DFT results

We ran r2SCAN meta-GGA on a (101)-oriented surface of YB2C2 in I4/mcm, tetragonal (t_film = 12.7 Å) and found that its γ_surf is 1.73 J m⁻².
We ran r2SCAN meta-GGA on a (110)-oriented surface of Pb3Sn2S4Se in I4mm, tetragonal (t_film = 11.7 Å) (remark: doubtful: it includes the strain energy of another functional's geometry) and found that its γ_surf is 0.11 J m⁻².
We ran DFT-LDA on the (001) surface of Cu4ZrS4 in I-42m (16.0 Å film) (remark: doubtful: it includes the strain energy of another functional's geometry) and found that its γ_surf is 0.27 J m⁻².
When a (010)-oriented surface of Ti6VRh5 in Cmmm, orthorhombic (t_film = 12.9 Å) is calculated with MACE-MPA-0 (machine-learned potential), the γ_surf is 1.85 J m⁻².